Calculations on *CH$_3$NH$_2$ → *CH$_3$NH + *H over Mo(110) with rev-vdW-DF2 (remark: this method missed its lab check) yield a reaction barrier measured from the adsorbed reactant of 0.74 eV and an apparent activation energy relative to the gas-phase reactant of -0.54 eV.